Computed values

We ran r2SCAN-D4/SMD//B3LYP-D4 on the aqueous cleavage of the Si-O bond of Si(OH)3-OSi(OH)3 (a cluster model of SiO2) by HCl (3 further explicit waters, etchant at 1 mol/L, its parts already together, associative path) (remark: this method missed its lab check) and found that its ΔG(separated reactants → reactant complex) at 25 °C is -7.3 kJ/mol, its ΔG(separated reactants → TS1) for Si-Cl formation with 2 H transfers at 25 °C is 65.2 kJ/mol, its free energy ΔG of the reaction intermediate referenced to infinitely separated reactants (adduct, 25 °C) is 67.1 kJ/mol, its relative free energy of TS2 at 25 °C (Si-O cleavage, separated reactants taken as zero) is 85.4 kJ/mol and its free energy of the product complex with respect to the isolated reactants at 25 °C is 51.6 kJ/mol.
When the reaction O-H* + HfCpCl3 → O-HfCl3* + CpH (HfCpCl3 = trichloro(cyclopentadienyl)hafnium) at a full inhibitor layer of bis(dimethylamino)dimethylsilane (bound by SiMe2(NMe2)2 + H* → SiC4H12N* + C2H7N; 2.1 per nm²) on amorphous SiO₂ with 4.1 OH/nm² (1.45 nm² supercell) is calculated with rev-vdW-DF2//r2SCAN+rVV10 (remark: not checked against measurements; one patch of a glass that a learned potential made; the separated products may be too high; the slab has a lower form), the net reaction energy with reactants and products at infinite separation is 0.60 eV.
We ran RPBE ΔSCF on r2SCAN+rVV10 geometries on a surface Co atom (bonded to 2 H and 7 Si; 0.3 Å below the adsorbate-free surface's top heavy atom) beside reacted H2 (split into 2 × H (on Co and Si)) on clean CoSi₂(111) with the surface stacking sequence Si/Co/Si (adsorbed at an areal density of 0.91/nm²) (remark: its lab check passed, but had no case like this; its calibration, in a metal, may not carry over; other products may be lower) and found that its Co 2p3/2 core-level binding energy (CLBE, Fermi-level reference, aligned to one measured peak) is 778.68 eV.
When tricarbonyl(1,3-cyclohexadiene)ruthenium adsorbed on a full inhibitor layer of ethanol (bound by EtOH → C2H5O* + ½ H2; 5.7 per nm²) on bare Ru(0001) (1.57 nm² cell) is calculated with r2SCAN+rVV10 (remark: not checked against measurements; it binds more strongly between the inhibitors), the adsorption energy for molecular (undissociated) adsorption, negative if favourable is -0.48 eV.
We ran harmonic transition-state theory on RPBE//rev-vdW-DF2 on the reaction MoF₆* + H* → MoF₅* + HF* on the Mo(321) surface (remark: only an estimate, as no saddle converged; a reactant or product has no intact minimum) and found that its log10 of the reverse reaction rate per site in s⁻¹ at unit coverages and 300 °C is 2.4.
We ran r²SCAN on an O atom (bonded to 2 Ga and 1 Zn; 3.43 Å from the defect) at interstitial H (charge -1; as a hydroxyl; nearest metals Zn at 2.4 Å, Zn at 2.5 Å, In at 2.7 Å, In at 2.8 Å and Ga at 3.2 Å) in amorphous InGaZnO4 (cooled at 270 K/ps) (remark: not checked against measurements; a learned potential made the glass; metals trap two of the electrons, and in HSE06 such forms are almost never as stable as charge +1; without the cell's charged background, about 0.2 eV higher per unit of positive charge; with the core hole its sign may differ) and found that its initial-state contribution to the O 1s binding energy shift from the average over O atoms in the defect-free film is 0.04 eV and its initial-state oxygen 1s core-electron binding energy minus that of the same atom without the defect is 0.02 eV.
When a short-circuited CoSi₂(111)/Al₀.₇₅Sc₀.₂₅N(0001)/CoSi₂(111) capacitor with a wurtzite film and Si-terminated electrodes (8 cation planes thick, ordered alloy with zigzag chains of the rarer cation, fluorite-type CoSi2 strained to fit the film, abrupt single-domain model) is calculated with PBEsol on r2SCAN+rVV10 geometries (remark: not checked against measurements; an electrode reconstructed), the out-of-plane electric field in the film (negative when opposite to the polarization) is 2.4 MV/cm.
When the gas-phase dissociation TaCl4(OiPr) → TaCl4 + OiPr is calculated with PBE0-D3(BJ)//ωB97X-D3(BJ) (remark: not checked against measurements), the ΔE_diss(0 K) is 4.09 eV.
When a Cl atom (bonded to Ti of the surface; one of 2 alike) of the adsorbed product of the step HfCl3* → HfCl2* + Cl* (earlier: HfCl4 dissociates at its bond to Cl) on bare TiN(100) (coverage 0.86 per nm²) is calculated with r2SCAN on r2SCAN+rVV10 geometries (remark: the product may have lower forms), the Bader effective charge of chlorine in the ground state is -0.67 e, the Bader charge of Cl with the core hole (hole charge included) is -0.01 e and the ΔN_Bader of the adsorbate (core-hole state minus ground state, overestimates charge transfer) is 0.50.
When the reaction O-H* + Hf(OtBu)4 → O-Hf(OtBu)3* + tBuOH (Hf(OtBu)4 = tetrakis(tert-butoxo)hafnium) at a full inhibitor layer of trimethoxy(propyl)silane (bound by Si(nPr)(OMe)3 + H* → SiC5H13O2* + CH4O; 2.5 per nm²) on amorphous HfO2 with 6.7 OH per nm² (1.19 nm² cell) is calculated with HSE06-D3(BJ)//r2SCAN+rVV10 (remark: not checked against measurements; from a constrained structure, not a true saddle; one patch of a glass that a learned potential made), the transition-state energy relative to the separated reactants is 3.71 eV and the shift of the transition-state energy by the inhibitor, inhibited less uninhibited surface, each at its best site is 5.84 eV.
We ran HSE06-D3(BJ)//r2SCAN+rVV10 on the reaction O-H* + AlMe2(OiPr) → O-AlMe(OiPr)* + CH4 (AlMe2(OiPr) = isopropoxodimethylaluminium) at a full inhibitor layer of bis(dimethylamino)dimethylsilane (bound by SiMe2(NMe2)2 + H* → SiC4H12N* + C2H7N; 1.8 per nm²), less one molecule per cell, on amorphous Al₂O₃ with 7.2 OH/nm² (1.11 nm² supercell) (remark: not checked against measurements; one patch of a glass that a learned potential made; the slab has a lower form) and found that its transition-state energy relative to the separated reactants is -1.91 eV, its Ea from the adsorbed state is 0.63 eV, its shift of the transition-state energy by the inhibitor, inhibited less uninhibited surface, each at its best site is -0.03 eV, its reaction energy to the adsorbed products, relative to the separated reactants is -3.53 eV and its net reaction energy with reactants and products at infinite separation is -3.32 eV.
We ran GGA-PBEsol on charge-compensated Ca-doped tetragonal Hf₀.₅Zr₀.₅O₂ (P42/nmc) with Ca on 9.38% of cation sites and vacancies on 4.69% of O sites (zero pressure, one Zr₁₅Hf₁₄Ca₃O₆₁ SQS) (remark: not checked against measurements; the tetragonal cell is distorted, and is tetragonal only on average; nearer to cubic than to tetragonal) and found that its min(apc, bpc, cpc) is 5.101 Å, its second-longest pseudocubic lattice parameter is 5.112 Å and its pseudocubic long-axis length is 5.119 Å.
We ran harmonic transition-state theory on rev-vdW-DF2 on scission of surface-bound CCN into surface-bound CN and a carbon adatom on Rh(111) (remark: this method missed its lab check on barriers) and found that its log10 k_fwd (s⁻¹) at 200 °C is 0.4, its log10 k_fwd (s⁻¹) at 300 °C is 2.5, its log10 k_fwd (s⁻¹) at 400 °C is 4.0 and its log10 of the reverse reaction rate per site in s⁻¹ at unit coverages and 300 °C is 1.7.
When molecular O₂ at an interstitial site in a-Ga₂O₃ (site next to a void, relaxing at q = 0 to triplet O₂ with no O–metal bonds) is calculated with r²SCAN (remark: a learned potential made the glass; not checked against measurements, and a related check on crystals missed; one site in one model), the (0/2-) charge transition level below the CBM is 0.65 eV, the (0/-) charge transition level below the CBM is 0.82 eV and the (-/2-) charge transition level below the CBM is 0.49 eV.
When an O atom (bonded to 3 In at 2.03 to 2.10 Å) in amorphous multicomponent oxide with In, Ga and Zn cations in a mole ratio of 3:1:1 (defect-free, melt-quenched sample 2) is calculated with r²SCAN (remark: such values missed their lab check; a learned potential made the glass), the oxygen-17 quadrupolar coupling C_Q is 4.94 MHz and the quadrupolar asymmetry is 0.77.
When an N atom (bonded to H and 2 C, and to Ti of the surface) of intact adsorbed pyrrole on clean (001)-oriented C54 TiSi₂ surface (adsorbed at an areal density of 0.64/nm²) is calculated with PBEsol ΔSCF on r2SCAN+rVV10 geometries (remark: its lab check passed, but had no case like this; the thin slab distorts; the surface is metastable, as it has a lower form), the N 1s core-level binding energy (CLBE, Fermi-level reference, aligned to one measured peak) is 400.24 eV.
We ran RPBE//rev-vdW-DF2 on an adlayer of C2H5 on Co(0001) (0.85 nm² cell) (remark: not checked against measurements) and found that its mean formation energy per adsorbate at 1.2 per nm², against CH₄(g) and H₂(g) is 1.99 eV, its mean formation energy per adsorbate at 2.4 per nm², against CH₄(g) and H₂(g) is 1.95 eV, its mean formation energy per adsorbate at 3.5 per nm², against CH₄(g) and H₂(g) is 1.99 eV, its mean formation energy per adsorbate at 4.7 per nm², against CH₄(g) and H₂(g) is 2.05 eV, its mean formation energy per adsorbate at 5.9 per nm², against CH₄(g) and H₂(g) is 2.25 eV and its mean formation energy per adsorbate at 8.2 per nm², against CH₄(g) and H₂(g) is 2.64 eV.
We ran r²SCAN on F on O's site next to N on O's site in MgO in Fm-3m (in its lowest form at each charge) (remark: the pair may not be bound; the supercell may bias an open shell's anisotropy; not checked against measurements) and found that its minimum principal component of the elastic dipole tensor, charge state +2, Fermi level at the valence band maximum (positive for expansion) is 4.9 eV, its elastic dipole P_mid (intermediate eigenvalue, positive for outward expansion of the crystal), charge +2, EF = VBM is 8.6 eV and its maximum eigenvalue of the elastic dipole tensor Pij for q = +2 and EF = E_VBM (positive = expansive) is 10.1 eV.
We ran r2SCAN+rVV10 on the etch step (*Si)CF3 → *SiF + CF2(g) (CF2 leaving; once the site has reacted with 2 F2; C in place of the reacting Si atom) on Si(100)-(2×1):F with one F per dimer atom (1.18 nm² surface cell) (remark: may include the relief of strain in an etched pit; other bonds change too) and found that its zero-point correction to the reaction energy (to the separated products) is -0.12 eV.
When Pb on Ga's site in wurtzite GaN in P63mc (net spin 1 μB at charge 0 and 0 μB at charge -1) is calculated with DD-r2SCAN (remark: such barriers missed their lab check, and real ones can be far lower), the classical electron-capture energy barrier from the crossing of the configuration-coordinate curves, initial charge 0 is 0.03 eV and the electron capture barrier from Marcus theory (initial charge state 0) is 0.03 eV.
We ran r2SCAN+rVV10 on the reaction In* + 3 F* + HCl(g) → In vacancy + InF2Cl(g) + HF(g) at a top In atom (originally bonded to 3 O and 3 F) on fluorinated (111)-oriented slab of bixbyite In₂O₃ with 3.4 × 10¹⁴ fluorine atoms per cm² (1.78 nm² surface cell) (remark: this method missed its lab check on which materials etch) and found that its overall reaction energy, normalized per atom removed is 6.00 eV.
We ran r2SCAN+rVV10 with HSE06 band edges on the point defect Ga_In in zinc-blende indium(III) antimonide in F-43m (at the chemical-potential limit giving the lowest formation energy, Δμ(Ga) = -0.01 eV, Δμ(In) = 0 eV (elemental references)) (remark: an unsure finite-size correction; not checked against measurements) and found that its defect formation energy of the 0 charge state for EF at the valence band edge is 0.10 eV and its ΔHf (EF = E_VBM + Eg/2) is 0.10 eV.
When the point defect P_N in wurtzite aluminum nitride (charge +3, spin 1/2, about C1 symmetry, nucleus: Al with 3 N at 1.83 to 1.86 Å and 1 P at 2.49 Å, 2.49 Å from the atom with the most spin) is calculated with DD-PBE0 on HSE06 geometries (remark: a lower, rearranged state exists; the isotropic part lacks core polarization), the isotropic component of the aluminum-27 hyperfine interaction is -1.56 MHz and the b(²⁷Al) = (A∥ − A_iso)/2 is 6.65 MHz.
When tetragonal BaNi₂As₂ (after r2SCAN structural relaxation) is calculated with GGA-PBEsol, the resistivity–mean free path product for transport along a, constant-λ approximation is 8.88 ×10⁻¹⁶ Ω m², the c-axis ρ₀λ figure of merit in the constant-mean-free-path approximation is 24.8 ×10⁻¹⁶ Ω m² and the ρλ product (constant mean free path, from the direction-averaged conductivity) is 11.3 ×10⁻¹⁶ Ω m².
When HfCl4 adsorbed on a full inhibitor layer of pivalic acid (bound by tBuCOOH + NH2* → C5H9O2* + NH3; 3.4 per nm²) on amorphous Si₃N₄, surface groups: 4.3 NH₂/nm² + 4.3 NH/nm² (in-plane cell area 1.16 nm², pressure of the gas 10 Pa) is calculated with transition-state theory on rev-vdW-DF2//r2SCAN+rVV10 (remark: not checked against measurements; one patch of a glass that a learned potential made; the slab has a lower form; with estimated vibrations), the log₁₀ of the equilibrium fractional surface coverage of the undissociated molecule at 250 °C, reactions excluded is -10.3.
We ran LDA on r2SCAN geometries on glide on (112) with slip vector 1/2[11-1] in RuGa in Pm-3m (remark: not checked against measurements) and found that its unstable stacking fault energy γ_usf with relaxation only normal to the slip plane is 949 mJ/m² and its generalized stacking fault energy (GSFE) at the end of the slip path, relaxed only normal to the fault plane is 949 mJ/m².
When gaseous InFCl2⁺ (doublet, cation of: dichlorofluoroindium) is calculated with ωB97X-D3(BJ), the harmonic vibrational wavenumber (mode 1 of 6, in increasing order) is 66 cm^-1, the harmonic vibrational wavenumber (mode 2 of 6, in increasing order) is 105 cm^-1, the harmonic vibrational wavenumber (mode 3 of 6, in increasing order) is 186 cm^-1, the harmonic vibrational wavenumber (mode 4 of 6, in increasing order) is 259 cm^-1, the harmonic vibrational wavenumber (mode 5 of 6, in increasing order) is 389 cm^-1 and the harmonic vibrational wavenumber (mode 6 of 6, in increasing order) is 707 cm^-1.
We ran rev-vdW-DF2 on CH3I adsorbed on Al/Ir-terminated IrAl(110) and found that its ZPE change on adsorption is 0.02 eV, its net charge of the adsorbed species by Bader analysis is 0.19 e, its ΔΦ_ads at an area of 1.02 nm² per adsorbate is -0.90 eV and its highest harmonic wavenumber of the adsorbate is 3098 cm^-1.
When the etch step (*Ge)2GeF2 + H(g) → (*Ge)GeHF2 + *Ge• (H• breaking the Ge-Ge back bond; once the site has reacted with 1 F2) on Si₀.₅Ge₀.₅(100)-(2×1), with one F on each dimer atom (1.22 nm² surface cell) is calculated with HSE06-D3(BJ)//r2SCAN+rVV10 (remark: not checked against measurements; its electronic state is in doubt; one random arrangement of the alloy), the product energy with respect to the separated reactants is -1.27 eV.
We ran PBEsol ΔSCF on r2SCAN+rVV10 geometries on a surface Zn atom (bonded to 4 O, and to O of the adsorbate; 1.1 Å below the adsorbate-free surface's top heavy atom) beside the adsorbed product of the step OH* + CF3COOH → O2CCF3* + H2O on hydroxylated (0001) surface of wurtzite ZnO with 5.6 bridging OH groups per nm² (adsorbed at an areal density of 0.92/nm²) (remark: its lab check passed, but had no case like this; the slab has an unscreened polarization field; the slab's own field lowers the top's lines by roughly 0.2 eV against the substrate's; the product may have lower forms) and found that its Zn 2p3/2 binding energy shift relative to the substrate peak is 0.37 eV.
We ran harmonic transition-state theory on r2SCAN+rVV10//rev-vdW-DF2 on the elementary step MoO(NH₂)Cl₂* → MoO(NH₂)Cl* + Cl* on β-Mo₂N(001) (Mo/N termination) (remark: the same calculation in rev-vdW-DF2 missed its lab check on barriers; the program warned about an electronic state) and found that its log10 k_fwd (s⁻¹) at 200 °C is 7.2, its log10 k_fwd (s⁻¹) at 300 °C is 8.2, its log10 k_fwd (s⁻¹) at 400 °C is 9.0 and its log10 of the reverse reaction rate per site in s⁻¹ at unit coverages and 300 °C is 9.2.
When the cleavage of the Si–N bond of the silicon nitride cluster model Si(NH₂)F₂-NHSiH₃ by H₃PO₄ in aqueous solution (associative pathway, 3 additional explicit waters, etchant concentration 1 mol/L) is calculated with LC-ωPBE-D3(BJ)/SMD//B3LYP-D4 (remark: this method missed its lab check), the ΔG(TS5, Si-N breaking) at 25 °C relative to separated reactants is -28.7 kJ/mol and the free energy of the product complex with respect to the isolated reactants at 25 °C is -67.5 kJ/mol.